Simulation summary

[HSE06] NaCa2LaF8 in I4/mmm: theoretical band-gap energy = 9.21 eV